First-principles data

crystal  case  theory  remark  oxygen–tungsten bond length [Å]  d(O–Al_surf) [Å]  vertical distance above the highest heavy atom of the adsorbate-free surface [Å]
clean RuAl(110) surface  O atom (in Cl3OW; bonded to W, and to Al of the surface) of reacted WOCl4 (split into Cl3OW (on Al and Ru) and Cl (on Al and Ru)), adsorbate coverage of 1.00 per nm²  r2SCAN+rVV10  other products may be lower  1.77  2.02  2.1